Simulation summary

formula; symmetry; method; result
Ca2Rh2Sn3; C2/m; r2SCAN; "Drude plasma energy ħΩ_p 3.82 eV; root mean square (RMS) electron velocity on the Fermi surface 5.35 ×10⁵ m/s; product of electrical resistivity ρ and carrier mean free path λ 20.0 ×10⁻¹⁶ Ω m²; lowest Drude plasma frequency 3.36 eV; largest intraband plasma frequency 4.28 eV; product of resistivity and electron mean free path along the most favourable axis 16.6 ×10⁻¹⁶ Ω m²"
Ta2NbW; Fm-3m; r2SCAN; "Drude plasma energy ħΩ_p 8.38 eV; root mean square (RMS) electron velocity on the Fermi surface 6.82 ×10⁵ m/s; product of electrical resistivity ρ and carrier mean free path λ 5.02 ×10⁻¹⁶ Ω m²"